Simulation summary

Within PET-MAD-S 1.6 (machine-learned potential), hexagonal copper zinc arsenide (CuZnAs) [P6₃mc] is found to have an elastic modulus C44 of 18.44 GPa, a Hill-averaged Poisson ratio of 0.320, a polycrystalline longitudinal sound velocity of 4.389 km s⁻¹, a transverse sound velocity vt of the polycrystalline aggregate of 2.256 km s⁻¹ and a Debye temperature (elastic) of 287.6 K.

hexagonal zinc platinum gallium silicide (Zn₄Pt₂GaSi) [P6̄m2] was studied in PET-OMAD-S (machine-learned potential), where its elastic modulus C44 equals 29.00 GPa, its Hill-averaged Poisson ratio equals 0.355, its polycrystalline longitudinal sound velocity equals 4.283 km s⁻¹, its transverse sound velocity vt of the polycrystalline aggregate equals 2.029 km s⁻¹ and its Debye temperature (elastic) equals 274.6 K.

Within PET-OMat-S (machine-learned potential), Co7Al2 [P-3m1] is found to have an elastic modulus C44 of 59.10 GPa, a Hill-averaged Poisson ratio of 0.345, a polycrystalline longitudinal sound velocity of 5.859 km s⁻¹, a transverse sound velocity vt of the polycrystalline aggregate of 2.849 km s⁻¹ and a Debye temperature (elastic) of 424.1 K.

Sc3MnIn2 [P4/mmm] was studied in DFT-r2SCAN (remark: doubtful), where its elastic modulus C44 equals 62.72 GPa, its Hill-averaged Poisson ratio equals 0.345, its polycrystalline longitudinal sound velocity equals 4.319 km s⁻¹, its transverse sound velocity vt of the polycrystalline aggregate equals 2.103 km s⁻¹ and its Debye temperature (elastic) equals 253.7 K.

Within PET-OMAD-S (machine-learned potential), hexagonal Zr-Ag-Zn compound Zr₂AgZn₆ [P6/mmm] is found to have an elastic modulus C44 of 40.89 GPa, a Hill-averaged Poisson ratio of 0.321, a polycrystalline longitudinal sound velocity of 4.314 km s⁻¹, a transverse sound velocity vt of the polycrystalline aggregate of 2.213 km s⁻¹ and a Debye temperature (elastic) of 293.0 K.

hexagonal Ti-Pt-Cu-Al compound Ti₂PtCuAl₂ [P6̄m2] was studied in EAM (force field), where its elastic modulus C44 equals 8.67 GPa, its Hill-averaged Poisson ratio equals 0.403, its polycrystalline longitudinal sound velocity equals 4.125 km s⁻¹, its transverse sound velocity vt of the polycrystalline aggregate equals 1.662 km s⁻¹ and its Debye temperature (elastic) equals 222.6 K.

Within PET-MAD-S 1.6 (machine-learned potential), trigonal Na₃HF₂ [P3̄m1] is found to have an elastic modulus C44 of 31.38 GPa, a Hill-averaged Poisson ratio of 0.189, a polycrystalline longitudinal sound velocity of 5.681 km s⁻¹, a transverse sound velocity vt of the polycrystalline aggregate of 3.519 km s⁻¹ and a Debye temperature (elastic) of 497.8 K.

trigonal Al₃InSb₃As [P3m1] was studied in PET-OMat-S (machine-learned potential), where its elastic modulus C44 equals 22.29 GPa, its Hill-averaged Poisson ratio equals 0.277, its HV (empirical estimate) equals 3.767 GPa, its polycrystalline longitudinal sound velocity equals 4.287 km s⁻¹, its transverse sound velocity vt of the polycrystalline aggregate equals 2.379 km s⁻¹ and its Debye temperature (elastic) equals 254.1 K.

Within PET-OMAD-S (machine-learned potential), tetragonal Ti-Ir-Rh-Ga compound TiIrRhGa [I4̄m2] is found to have an elastic modulus C44 of 109.2 GPa, a Hill-averaged Poisson ratio of 0.309, a polycrystalline longitudinal sound velocity of 5.277 km s⁻¹, a transverse sound velocity vt of the polycrystalline aggregate of 2.773 km s⁻¹ and a Debye temperature (elastic) of 383.4 K.

trigonal magnesium lanthanum copper phosphide (MgLaCuP₂) [P3m1] was studied in PET-MAD-S 1.6+D3(BJ) (machine-learned potential), where its elastic modulus C44 equals 41.71 GPa, its Hill-averaged Poisson ratio equals 0.262, its polycrystalline longitudinal sound velocity equals 5.399 km s⁻¹, its transverse sound velocity vt of the polycrystalline aggregate equals 3.068 km s⁻¹ and its Debye temperature (elastic) equals 372.5 K.

tetragonal Rb₂Ca₂SbBi [P4mm] was studied in SevenNet-0 (machine-learned potential) (remark: doubtful: it relaxed to a cell whose proportions differ from the given one's by over 8%), where its elastic modulus C44 equals 7.71 GPa, its Hill-averaged Poisson ratio equals 0.302, its polycrystalline longitudinal sound velocity equals 2.697 km s⁻¹, its transverse sound velocity vt of the polycrystalline aggregate equals 1.438 km s⁻¹ and its Debye temperature (elastic) equals 136.1 K.

LiAgPb2Cl6 [R3] was studied in MACE-MPA-0 (machine-learned potential), where its elastic modulus C44 equals 6.08 GPa, its Hill-averaged Poisson ratio equals 0.387, its polycrystalline longitudinal sound velocity equals 2.581 km s⁻¹, its transverse sound velocity vt of the polycrystalline aggregate equals 1.109 km s⁻¹ and its Debye temperature (elastic) equals 123.5 K.

Within PET-MAD-S 1.6 (machine-learned potential), trigonal magnesium zinc selenide (MgZnSe₂) [P3m1] is found to have an elastic modulus C44 of 17.70 GPa, a Hill-averaged Poisson ratio of 0.320, a polycrystalline longitudinal sound velocity of 4.412 km s⁻¹, a transverse sound velocity vt of the polycrystalline aggregate of 2.272 km s⁻¹ and a Debye temperature (elastic) of 260.6 K.

Within EAM (force field), rhombohedral Co-Ag-Cu compound CoAgCu₃ [R3m] is found to have an elastic modulus C44 of 29.20 GPa, a Hill-averaged Poisson ratio of 0.384, a polycrystalline longitudinal sound velocity of 4.316 km s⁻¹, a transverse sound velocity vt of the polycrystalline aggregate of 1.876 km s⁻¹ and a Debye temperature (elastic) of 268.2 K.

Within rVV10, As4Se3 [R-3m] is found to have an elastic modulus C44 of 25.64 GPa and a Hill-averaged Poisson ratio of 0.259.

Within DFT-PBEsol, cubic potassium mercury selenide (K₂HgSe) [Fm3̄m] is found to have an elastic modulus C44 of 14.13 GPa, a Hill-averaged Poisson ratio of 0.255, a polycrystalline longitudinal sound velocity of 2.710 km s⁻¹, a transverse sound velocity vt of the polycrystalline aggregate of 1.554 km s⁻¹ and a Debye temperature (elastic) of 165.0 K.